Calculated properties

| crystal | method | computed minimum direct band gap [eV] |
|---|---|---|
| cadmium dolomite (MgCdC2O6) | WC | 4.523 |